Calculated properties

* O(2×1)/Mo(110) with threefold-hollow adsorption at θ_O = 0.5, surface Mo atom (bonded to O and 10 Mo, and to Cl of the adsorbate; 1.1 Å below the adsorbate-free surface's top heavy atom; one of 5 alike) beside reacted MoCl5 (split into Cl4Mo (on Mo and O) and Cl (on Mo)), adsorbate coverage of 0.89 per nm²: RPBE ΔSCF on r2SCAN+rVV10 geometries (remark: its lab check passed, but had no case like this; other products may be lower) Mo 3d5/2 XPS peak position on a Fermi-referenced binding-energy scale calibrated with one measured line 228.07 eV, Mo 3d5/2 BE shift from the substrate signal 0.17 eV